Computed values

- Cd3Y2Pb3 (P-6m2): LDA (remark: doubtful: it includes the strain energy of another functional's geometry) formation enthalpy -0.11 eV atom⁻¹
- monoclinic Mn2NCl (Pm): PBEsol formation enthalpy -0.40 eV atom⁻¹
- orthorhombic ordered Au2Ge0.5Si0.5Sb2 (Amm2): PBEsol formation enthalpy 0.14 eV atom⁻¹
- CsCl-type LiAg (Pm-3m): WC (remark: doubtful: it includes the strain energy of another functional's geometry) formation enthalpy -0.18 eV atom⁻¹
- trigonal ordered ReS0.25Se0.25Te1.5 (P3m1): PBEsol (remark: doubtful: it includes the strain energy of another functional's geometry) formation enthalpy 0.23 eV atom⁻¹
- trigonal BaSc2Si2O8 (P-3): SevenNet-l3i5 (machine-learned potential) formation enthalpy -3.12 eV atom⁻¹
- TiTaW2 (Pmmm): PET-OMAD-S (machine-learned potential) formation enthalpy -0.02 eV atom⁻¹
- monoclinic PbSi7 (Cm): PET-OMAD-S (machine-learned potential) formation enthalpy 0.18 eV atom⁻¹